[r²SCAN] Ni at the Σ11 (332)[1-10] symmetric tilt grain boundary in bcc Mo, substituting for Mo, 4.3 solute atoms per nm²: nearest-neighbour Ni–Mo spacing (minimum) = 2.44 Å, Ni solute Bader net charge = -0.64 e, GB expansion along the plane normal, referenced to the clean GB = -0.24 Å